Simulation summary

DFT (LDA) run on Hf2TiFe6Sn3 in Immm, #71 (remark: doubtful: it includes the strain energy of another functional's geometry) finished: energy of mixing from TiFe2Sn and HfFe2Sn in the Fm-3m structure = 6.815 meV/atom